Calculations on a neutral P-on-Sb antisite in SbP (P-1) (36-atom cell) with r²SCAN+D3(BJ) (remark: doubtful: the cells may differ in a second way, such as a distortion that only some of them made, so their differences needn't come from the stated change) yield a density of states N(E) averaged over approximately EF ± 0.4 eV of 0.137 states/eV per atom.
Calculations on the (110) surface of NbW3 (Fm-3m) (4.5 Å film) with HSE12s+SOC yield a density of states N(E) averaged over approximately EF ± 0.2 eV of 0.681 states/eV per atom.